## an N vacancy near the interface of SiO2 on Si3N4 (model 2), 2.2 Å into the amorphous Si3N4 from interface 2, at a site bonded to 3 Si
HISS results
remark: one site in one model; a metastable level in HSE06; not converged with the cell's size; the same calculation in HSE06 missed its lab check
E_t − E_v (+3/+2), a-Si3N4: 2.95 eV